Relaxed structures from a DFT study of Ni(CO)4 adsorbed on Si-terminated NiSi2(111) precovered with 15.6 Si per nm²

They can include metastable forms and reference structures, such as a clean host or a free molecule. Learned potentials proposed many of the starting structures, and made any amorphous part.

A slab (C4Ni37O4Si90), relaxed in rev-vdW-DF2 with the first 54 atoms held:
135
Lattice="11.5344 0 0 -5.7672 9.9891 0 0 0 32.5" pbc="T T F"
Si 0 2.22 6
Si 3.845 2.22 6
Si 7.69 2.22 6
Si -1.922 5.55 6
Si 1.922 5.55 6
Si 5.767 5.55 6
Si -3.845 8.879 6
Si 0 8.879 6
Si 3.845 8.879 6
Ni 1.922 1.11 6.785
Ni 5.767 1.11 6.785
Ni 9.612 1.11 6.785
Ni 0 4.44 6.785
Ni 3.845 4.44 6.785
Ni 7.69 4.44 6.785
Ni -1.922 7.769 6.785
Ni 1.922 7.769 6.785
Ni 5.767 7.769 6.785
Si 0 0 7.57
Si 3.845 0 7.57
Si 7.69 0 7.57
Si -1.922 3.33 7.57
Si 1.922 3.33 7.57
Si 5.767 3.33 7.57
Si -3.845 6.659 7.57
Si 0 6.659 7.57
Si 3.845 6.659 7.57
Si 1.922 1.11 9.139
Si 5.767 1.11 9.139
Si 9.612 1.11 9.139
Si 0 4.44 9.139
Si 3.845 4.44 9.139
Si 7.69 4.44 9.139
Si -1.922 7.769 9.139
Si 1.922 7.769 9.139
Si 5.767 7.769 9.139
Ni 0 0 9.924
Ni 3.845 0 9.924
Ni 7.69 0 9.924
Ni -1.922 3.33 9.924
Ni 1.922 3.33 9.924
Ni 5.767 3.33 9.924
Ni -3.845 6.659 9.924
Ni 0 6.659 9.924
Ni 3.845 6.659 9.924
Si 0 2.22 10.709
Si 3.845 2.22 10.709
Si 7.69 2.22 10.709
Si -1.922 5.55 10.709
Si 1.922 5.55 10.709
Si 5.767 5.55 10.709
Si -3.845 8.879 10.709
Si 0 8.879 10.709
Si 3.845 8.879 10.709
Si -1.899 3.316 12.276
Si 1.946 3.317 12.277
Si 5.79 3.317 12.278
Si -3.822 6.646 12.278
Si 0.023 6.646 12.277
Si 3.868 6.646 12.278
Si -5.744 9.976 12.278
Si -1.899 9.976 12.279
Si 1.945 9.976 12.277
Ni 0.023 2.207 13.065
Ni 3.867 2.207 13.068
Ni 7.712 2.207 13.065
Ni -1.9 5.536 13.065
Ni 1.945 5.537 13.067
Ni 5.79 5.537 13.067
Ni -3.823 8.866 13.068
Ni 0.023 8.866 13.068
Ni 3.867 8.866 13.067
Si 1.945 1.097 13.861
Si 5.791 1.097 13.861
Si 9.635 1.097 13.861
Si 0.022 4.426 13.861
Si 3.868 4.427 13.864
Si 7.713 4.426 13.862
Si -1.899 7.755 13.861
Si 1.946 7.756 13.864
Si 5.789 7.756 13.864
Si 0.04 2.197 15.416
Si 3.884 2.198 15.42
Si 7.729 2.197 15.415
Si -1.883 5.527 15.415
Si 1.962 5.527 15.42
Si 5.806 5.527 15.42
Si -3.806 8.856 15.42
Si 0.04 8.856 15.419
Si 3.884 8.857 15.42
Ni 1.968 1.083 16.222
Ni 5.815 1.084 16.222
Ni 9.659 1.085 16.222
Ni 0.045 4.412 16.222
Ni 3.891 4.414 16.228
Ni 7.738 4.412 16.222
Ni -1.876 7.741 16.222
Ni 1.969 7.742 16.227
Ni 5.813 7.742 16.228
Si -1.88 3.305 16.968
Si 1.964 3.305 16.968
Si 5.811 3.305 16.968
Si -3.802 6.634 16.968
Si 0.043 6.634 16.968
Si 3.887 6.635 16.975
Si -5.725 9.965 16.968
Si -1.879 9.964 16.962
Si 1.966 9.965 16.968
Si 1.868 1.142 18.636
Si 5.721 1.142 18.636
Si 9.561 1.146 18.633
Si -0.056 4.466 18.633
Si 3.795 4.471 18.643
Si 7.645 4.465 18.633
Si -1.973 7.794 18.636
Si 1.873 7.798 18.642
Si 5.716 7.798 18.643
Si 3.798 0.027 19.569
Si 7.648 0.031 19.585
Si 11.483 0.031 19.584
Si 1.87 3.36 19.584
Si 5.726 3.359 19.585
Si 9.565 3.357 19.601
Si -0.047 6.681 19.586
Si 3.798 6.687 19.599
Si 7.644 6.681 19.584
O 3.787 2.852 22.767
O -4.41 8.619 22.763
O 0.449 8.634 22.758
C 3.784 1.759 23.114
C -3.467 9.17 23.111
C -0.498 9.178 23.109
Ni 3.783 0.043 23.695
C 3.781 0.041 25.507
O 3.78 0.039 26.653

A slab (C4Ni37O4Si90), relaxed in rev-vdW-DF2 with the first 54 atoms held:
135
Lattice="11.5344 0 0 -5.7672 9.9891 0 0 0 32.5" pbc="T T F"
Si 0 2.22 6
Si 3.845 2.22 6
Si 7.69 2.22 6
Si -1.922 5.55 6
Si 1.922 5.55 6
Si 5.767 5.55 6
Si -3.845 8.879 6
Si 0 8.879 6
Si 3.845 8.879 6
Ni 1.922 1.11 6.785
Ni 5.767 1.11 6.785
Ni 9.612 1.11 6.785
Ni 0 4.44 6.785
Ni 3.845 4.44 6.785
Ni 7.69 4.44 6.785
Ni -1.922 7.769 6.785
Ni 1.922 7.769 6.785
Ni 5.767 7.769 6.785
Si 0 0 7.57
Si 3.845 0 7.57
Si 7.69 0 7.57
Si -1.922 3.33 7.57
Si 1.922 3.33 7.57
Si 5.767 3.33 7.57
Si -3.845 6.659 7.57
Si 0 6.659 7.57
Si 3.845 6.659 7.57
Si 1.922 1.11 9.139
Si 5.767 1.11 9.139
Si 9.612 1.11 9.139
Si 0 4.44 9.139
Si 3.845 4.44 9.139
Si 7.69 4.44 9.139
Si -1.922 7.769 9.139
Si 1.922 7.769 9.139
Si 5.767 7.769 9.139
Ni 0 0 9.924
Ni 3.845 0 9.924
Ni 7.69 0 9.924
Ni -1.922 3.33 9.924
Ni 1.922 3.33 9.924
Ni 5.767 3.33 9.924
Ni -3.845 6.659 9.924
Ni 0 6.659 9.924
Ni 3.845 6.659 9.924
Si 0 2.22 10.709
Si 3.845 2.22 10.709
Si 7.69 2.22 10.709
Si -1.922 5.55 10.709
Si 1.922 5.55 10.709
Si 5.767 5.55 10.709
Si -3.845 8.879 10.709
Si 0 8.879 10.709
Si 3.845 8.879 10.709
Si -1.899 3.316 12.277
Si 1.947 3.316 12.277
Si 5.792 3.316 12.276
Si -3.821 6.646 12.279
Si 0.024 6.646 12.278
Si 3.869 6.646 12.277
Si -5.743 9.976 12.278
Si -1.898 9.976 12.278
Si 1.947 9.976 12.277
Ni 0.023 2.207 13.067
Ni 3.871 2.207 13.066
Ni 7.713 2.207 13.065
Ni -1.899 5.535 13.067
Ni 1.947 5.536 13.066
Ni 5.791 5.534 13.066
Ni -3.821 8.866 13.069
Ni 0.025 8.867 13.067
Ni 3.868 8.867 13.066
Si 1.948 1.098 13.859
Si 5.793 1.097 13.865
Si 9.635 1.097 13.862
Si 0.025 4.426 13.863
Si 3.869 4.426 13.864
Si 7.714 4.425 13.864
Si -1.896 7.755 13.86
Si 1.947 7.755 13.863
Si 5.79 7.754 13.859
Si 0.041 2.197 15.418
Si 3.889 2.197 15.417
Si 7.731 2.196 15.418
Si -1.881 5.525 15.419
Si 1.965 5.526 15.416
Si 5.809 5.523 15.417
Si -3.803 8.856 15.421
Si 0.043 8.857 15.418
Si 3.885 8.856 15.418
Ni 1.973 1.086 16.218
Ni 5.819 1.083 16.229
Ni 9.659 1.083 16.224
Ni 0.049 4.413 16.226
Ni 3.894 4.412 16.228
Ni 7.739 4.409 16.227
Ni -1.872 7.741 16.219
Ni 1.971 7.741 16.226
Ni 5.813 7.738 16.217
Si -1.875 3.304 16.969
Si 1.968 3.306 16.972
Si 5.812 3.304 16.974
Si -3.799 6.634 16.962
Si 0.045 6.634 16.971
Si 3.889 6.633 16.971
Si -5.72 9.962 16.956
Si -1.877 9.964 16.964
Si 1.969 9.962 16.97
Si 1.883 1.15 18.63
Si 5.726 1.141 18.642
Si 9.564 1.141 18.637
Si -0.038 4.471 18.639
Si 3.798 4.47 18.642
Si 7.644 4.465 18.641
Si -1.958 7.795 18.631
Si 1.879 7.792 18.639
Si 5.715 7.789 18.629
Si 3.803 0.025 19.573
Si 7.651 0.021 19.587
Si 11.501 0.023 19.55
Si 1.883 3.358 19.605
Si 5.724 3.359 19.597
Si 9.577 3.358 19.586
Si -0.039 6.685 19.603
Si 3.803 6.685 19.605
Si 7.65 6.69 19.567
O 5.431 0.78 22.764
O 10.314 0.791 22.752
O 7.856 5.019 22.757
C 6.384 1.334 23.081
C 9.36 1.341 23.072
C 7.863 3.917 23.074
Ni 7.872 2.198 23.646
C 7.884 2.203 25.457
O 7.894 2.208 26.603

A slab (C4Ni37O4Si90), relaxed in rev-vdW-DF2 with the first 54 atoms held:
135
Lattice="11.5344 0 0 -5.7672 9.9891 0 0 0 32.5" pbc="T T F"
Si 0 2.22 6
Si 3.845 2.22 6
Si 7.69 2.22 6
Si -1.922 5.55 6
Si 1.922 5.55 6
Si 5.767 5.55 6
Si -3.845 8.879 6
Si 0 8.879 6
Si 3.845 8.879 6
Ni 1.922 1.11 6.785
Ni 5.767 1.11 6.785
Ni 9.612 1.11 6.785
Ni 0 4.44 6.785
Ni 3.845 4.44 6.785
Ni 7.69 4.44 6.785
Ni -1.922 7.769 6.785
Ni 1.922 7.769 6.785
Ni 5.767 7.769 6.785
Si 0 0 7.57
Si 3.845 0 7.57
Si 7.69 0 7.57
Si -1.922 3.33 7.57
Si 1.922 3.33 7.57
Si 5.767 3.33 7.57
Si -3.845 6.659 7.57
Si 0 6.659 7.57
Si 3.845 6.659 7.57
Si 1.922 1.11 9.139
Si 5.767 1.11 9.139
Si 9.612 1.11 9.139
Si 0 4.44 9.139
Si 3.845 4.44 9.139
Si 7.69 4.44 9.139
Si -1.922 7.769 9.139
Si 1.922 7.769 9.139
Si 5.767 7.769 9.139
Ni 0 0 9.924
Ni 3.845 0 9.924
Ni 7.69 0 9.924
Ni -1.922 3.33 9.924
Ni 1.922 3.33 9.924
Ni 5.767 3.33 9.924
Ni -3.845 6.659 9.924
Ni 0 6.659 9.924
Ni 3.845 6.659 9.924
Si 0 2.22 10.709
Si 3.845 2.22 10.709
Si 7.69 2.22 10.709
Si -1.922 5.55 10.709
Si 1.922 5.55 10.709
Si 5.767 5.55 10.709
Si -3.845 8.879 10.709
Si 0 8.879 10.709
Si 3.845 8.879 10.709
Si -1.9 3.317 12.277
Si 1.945 3.317 12.278
Si 5.789 3.317 12.277
Si -3.823 6.647 12.277
Si 0.022 6.647 12.278
Si 3.867 6.647 12.279
Si -5.745 9.976 12.278
Si -1.9 9.976 12.277
Si 1.944 9.976 12.278
Ni 0.023 2.207 13.065
Ni 3.866 2.207 13.066
Ni 7.71 2.207 13.065
Ni -1.901 5.538 13.065
Ni 1.944 5.537 13.068
Ni 5.788 5.537 13.068
Ni -3.823 8.867 13.066
Ni 0.021 8.867 13.067
Ni 3.866 8.867 13.068
Si 1.945 1.097 13.863
Si 5.789 1.097 13.864
Si 9.634 1.098 13.86
Si 0.021 4.427 13.86
Si 3.867 4.426 13.864
Si 7.712 4.427 13.861
Si -1.901 7.757 13.864
Si 1.944 7.757 13.863
Si 5.79 7.757 13.863
Si 0.039 2.197 15.416
Si 3.883 2.197 15.418
Si 7.726 2.198 15.416
Si -1.885 5.529 15.416
Si 1.96 5.527 15.421
Si 5.805 5.528 15.42
Si -3.806 8.857 15.418
Si 0.038 8.857 15.419
Si 3.883 8.858 15.421
Ni 1.969 1.083 16.224
Ni 5.811 1.083 16.226
Ni 9.657 1.086 16.219
Ni 0.043 4.413 16.22
Ni 3.89 4.412 16.226
Ni 7.735 4.413 16.222
Ni -1.878 7.744 16.226
Ni 1.967 7.743 16.226
Ni 5.814 7.744 16.226
Si -1.882 3.306 16.967
Si 1.962 3.305 16.966
Si 5.81 3.305 16.969
Si -3.802 6.635 16.969
Si 0.04 6.634 16.967
Si 3.887 6.635 16.964
Si -5.727 9.967 16.966
Si -1.881 9.965 16.974
Si 1.965 9.967 16.967
Si 1.875 1.14 18.638
Si 5.71 1.142 18.641
Si 9.559 1.15 18.631
Si -0.059 4.468 18.631
Si 3.792 4.466 18.64
Si 7.64 4.47 18.633
Si -1.977 7.807 18.641
Si 1.862 7.806 18.639
Si 5.72 7.805 18.639
Si 3.796 0.031 19.605
Si 7.642 0.038 19.584
Si 11.483 0.038 19.58
Si 1.866 3.358 19.581
Si 5.723 3.36 19.589
Si 9.562 3.361 19.6
Si -0.054 6.684 19.583
Si 3.794 6.691 19.566
Si 7.644 6.686 19.588
O 3.708 3.957 22.748
O 1.229 8.147 22.746
O 6.116 8.142 22.724
C 3.69 5.049 23.098
C 2.182 7.611 23.091
C 5.163 7.613 23.081
Ni 3.675 6.766 23.674
C 3.674 6.783 25.487
O 3.67 6.798 26.633

A slab (C4Ni37O4Si90), relaxed in rev-vdW-DF2 with the first 54 atoms held:
135
Lattice="11.5344 0 0 -5.7672 9.9891 0 0 0 32.5" pbc="T T F"
Si 0 2.22 6
Si 3.845 2.22 6
Si 7.69 2.22 6
Si -1.922 5.55 6
Si 1.922 5.55 6
Si 5.767 5.55 6
Si -3.845 8.879 6
Si 0 8.879 6
Si 3.845 8.879 6
Ni 1.922 1.11 6.785
Ni 5.767 1.11 6.785
Ni 9.612 1.11 6.785
Ni 0 4.44 6.785
Ni 3.845 4.44 6.785
Ni 7.69 4.44 6.785
Ni -1.922 7.769 6.785
Ni 1.922 7.769 6.785
Ni 5.767 7.769 6.785
Si 0 0 7.57
Si 3.845 0 7.57
Si 7.69 0 7.57
Si -1.922 3.33 7.57
Si 1.922 3.33 7.57
Si 5.767 3.33 7.57
Si -3.845 6.659 7.57
Si 0 6.659 7.57
Si 3.845 6.659 7.57
Si 1.922 1.11 9.139
Si 5.767 1.11 9.139
Si 9.612 1.11 9.139
Si 0 4.44 9.139
Si 3.845 4.44 9.139
Si 7.69 4.44 9.139
Si -1.922 7.769 9.139
Si 1.922 7.769 9.139
Si 5.767 7.769 9.139
Ni 0 0 9.924
Ni 3.845 0 9.924
Ni 7.69 0 9.924
Ni -1.922 3.33 9.924
Ni 1.922 3.33 9.924
Ni 5.767 3.33 9.924
Ni -3.845 6.659 9.924
Ni 0 6.659 9.924
Ni 3.845 6.659 9.924
Si 0 2.22 10.709
Si 3.845 2.22 10.709
Si 7.69 2.22 10.709
Si -1.922 5.55 10.709
Si 1.922 5.55 10.709
Si 5.767 5.55 10.709
Si -3.845 8.879 10.709
Si 0 8.879 10.709
Si 3.845 8.879 10.709
Si -1.899 3.315 12.276
Si 1.945 3.315 12.278
Si 5.79 3.315 12.279
Si -3.822 6.645 12.278
Si 0.023 6.644 12.278
Si 3.868 6.645 12.278
Si -5.745 9.975 12.276
Si -1.899 9.974 12.278
Si 1.945 9.975 12.277
Ni 0.021 2.205 13.065
Ni 3.867 2.205 13.069
Ni 7.713 2.206 13.065
Ni -1.9 5.534 13.066
Ni 1.944 5.535 13.068
Ni 5.79 5.536 13.068
Ni -3.823 8.865 13.066
Ni 0.023 8.864 13.066
Ni 3.867 8.866 13.065
Si 1.943 1.095 13.863
Si 5.792 1.095 13.861
Si 9.635 1.095 13.865
Si 0.022 4.423 13.863
Si 3.867 4.425 13.863
Si 7.713 4.424 13.864
Si -1.9 7.754 13.858
Si 1.946 7.755 13.863
Si 5.789 7.756 13.863
Si 0.038 2.194 15.417
Si 3.884 2.194 15.421
Si 7.73 2.195 15.417
Si -1.884 5.522 15.417
Si 1.96 5.525 15.421
Si 5.807 5.525 15.421
Si -3.807 8.855 15.418
Si 0.04 8.853 15.417
Si 3.884 8.856 15.417
Ni 1.966 1.081 16.226
Ni 5.817 1.08 16.221
Ni 9.658 1.081 16.229
Ni 0.045 4.408 16.224
Ni 3.89 4.411 16.225
Ni 7.736 4.409 16.227
Ni -1.876 7.739 16.214
Ni 1.97 7.742 16.226
Ni 5.812 7.742 16.225
Si -1.881 3.302 16.973
Si 1.964 3.303 16.969
Si 5.81 3.301 16.967
Si -3.802 6.633 16.964
Si 0.042 6.632 16.964
Si 3.888 6.633 16.97
Si -5.726 9.963 16.973
Si -1.879 9.961 16.959
Si 1.966 9.962 16.972
Si 1.865 1.133 18.64
Si 5.723 1.127 18.633
Si 9.56 1.133 18.642
Si -0.058 4.46 18.637
Si 3.792 4.464 18.639
Si 7.64 4.46 18.641
Si -1.975 7.788 18.624
Si 1.873 7.796 18.64
Si 5.716 7.798 18.638
Si 3.799 0.014 19.563
Si 7.644 0.02 19.602
Si 11.485 0.022 19.602
Si 5.718 3.343 19.581
Si 9.563 3.349 19.601
Si 1.87 3.352 19.586
Si -0.052 6.681 19.574
Si 3.8 6.683 19.59
Si 7.644 6.682 19.578
O 3.372 1.486 22.781
O 6.35 5.401 22.77
O 1.507 6 22.791
C 3.527 2.58 23.091
C 5.338 4.96 23.083
C 2.386 5.33 23.099
Ni 3.757 4.285 23.656
C 3.771 4.282 25.466
O 3.781 4.28 26.612

A slab (C4Ni37O4Si90), relaxed in rev-vdW-DF2 with the first 54 atoms held:
135
Lattice="11.5344 0 0 -5.7672 9.9891 0 0 0 32.5" pbc="T T F"
Si 0 2.22 6
Si 3.845 2.22 6
Si 7.69 2.22 6
Si -1.922 5.55 6
Si 1.922 5.55 6
Si 5.767 5.55 6
Si -3.845 8.879 6
Si 0 8.879 6
Si 3.845 8.879 6
Ni 1.922 1.11 6.785
Ni 5.767 1.11 6.785
Ni 9.612 1.11 6.785
Ni 0 4.44 6.785
Ni 3.845 4.44 6.785
Ni 7.69 4.44 6.785
Ni -1.922 7.769 6.785
Ni 1.922 7.769 6.785
Ni 5.767 7.769 6.785
Si 0 0 7.57
Si 3.845 0 7.57
Si 7.69 0 7.57
Si -1.922 3.33 7.57
Si 1.922 3.33 7.57
Si 5.767 3.33 7.57
Si -3.845 6.659 7.57
Si 0 6.659 7.57
Si 3.845 6.659 7.57
Si 1.922 1.11 9.139
Si 5.767 1.11 9.139
Si 9.612 1.11 9.139
Si 0 4.44 9.139
Si 3.845 4.44 9.139
Si 7.69 4.44 9.139
Si -1.922 7.769 9.139
Si 1.922 7.769 9.139
Si 5.767 7.769 9.139
Ni 0 0 9.924
Ni 3.845 0 9.924
Ni 7.69 0 9.924
Ni -1.922 3.33 9.924
Ni 1.922 3.33 9.924
Ni 5.767 3.33 9.924
Ni -3.845 6.659 9.924
Ni 0 6.659 9.924
Ni 3.845 6.659 9.924
Si 0 2.22 10.709
Si 3.845 2.22 10.709
Si 7.69 2.22 10.709
Si -1.922 5.55 10.709
Si 1.922 5.55 10.709
Si 5.767 5.55 10.709
Si -3.845 8.879 10.709
Si 0 8.879 10.709
Si 3.845 8.879 10.709
Si -1.898 3.317 12.277
Si 1.947 3.316 12.277
Si 5.792 3.316 12.278
Si -3.82 6.646 12.278
Si 0.024 6.646 12.278
Si 3.869 6.646 12.277
Si -5.742 9.976 12.277
Si -1.898 9.976 12.278
Si 1.947 9.976 12.278
Ni 0.025 2.207 13.065
Ni 3.869 2.207 13.068
Ni 7.715 2.207 13.067
Ni -1.898 5.536 13.066
Ni 1.946 5.536 13.065
Ni 5.792 5.536 13.066
Ni -3.82 8.867 13.068
Ni 0.024 8.866 13.069
Ni 3.87 8.867 13.065
Si 1.946 1.097 13.864
Si 5.793 1.097 13.863
Si 9.638 1.097 13.864
Si 0.025 4.426 13.863
Si 3.87 4.427 13.861
Si 7.715 4.427 13.864
Si -1.898 7.755 13.863
Si 1.949 7.756 13.859
Si 5.792 7.756 13.862
Si 0.043 2.197 15.417
Si 3.887 2.197 15.42
Si 7.733 2.198 15.419
Si -1.88 5.526 15.418
Si 1.963 5.526 15.415
Si 5.811 5.527 15.417
Si -3.803 8.857 15.42
Si 0.043 8.856 15.421
Si 3.888 8.858 15.416
Ni 1.971 1.083 16.228
Ni 5.818 1.084 16.225
Ni 9.663 1.085 16.226
Ni 0.049 4.411 16.225
Ni 3.894 4.415 16.221
Ni 7.74 4.413 16.227
Ni -1.873 7.741 16.226
Ni 1.974 7.742 16.218
Ni 5.816 7.743 16.223
Si -1.877 3.305 16.974
Si 1.969 3.306 16.969
Si 5.812 3.307 16.967
Si -3.8 6.635 16.971
Si 0.048 6.634 16.964
Si 3.891 6.635 16.967
Si -5.722 9.964 16.971
Si -1.875 9.964 16.964
Si 1.97 9.963 16.965
Si 1.873 1.142 18.642
Si 5.731 1.143 18.638
Si 9.573 1.143 18.64
Si -0.047 4.462 18.638
Si 3.801 4.474 18.632
Si 7.652 4.468 18.641
Si -1.967 7.791 18.639
Si 1.888 7.793 18.628
Si 5.722 7.796 18.635
Si 3.808 0.027 19.568
Si 7.657 0.02 19.577
Si 11.494 0.022 19.593
Si 1.886 3.362 19.587
Si 5.726 3.363 19.584
Si 9.573 3.356 19.606
Si -0.03 6.683 19.573
Si 3.807 6.686 19.601
Si 7.646 6.685 19.593
O 6.442 1.501 22.738
O -1.753 7.253 22.728
O 1.586 1.448 22.773
C 2.539 0.912 23.12
C 5.507 0.939 23.091
C -1.739 8.342 23.086
Ni 4.037 0.063 23.684
C 4.069 0.047 25.497
O 4.096 0.033 26.643
